Simulation summary

crystal  case  theory  remark  Ga 1s binding energy shift without final-state effects, relative to the Ga average in the defect-free film [eV]  initial-state Ga 1s core-level shift (CLS) from the same atom's binding energy in the pristine structure [eV]
low-density amorphous structure of InGaZnO4 at 4.75 grams per cubic centimetre  Ga atom (neighbours O at 1.85, 1.86, 2.02 and 2.09 Å; H at 1.72 Å; nearest metal Zn at 2.91 Å; 1.72 Å from the defect) at interstitial H (charge -1; as H on metal; nearest metals Ga at 1.7 Å, Zn at 1.7 Å, Zn at 3.4 Å, In at 3.6 Å and Zn at 3.6 Å)  r2SCAN  not checked against measurements; a learned potential made the glass; usually not the lowest form at this charge; without the cell's charged background, about 0.2 eV higher per unit of positive charge; with the core hole its sign may differ  -0.30  -0.66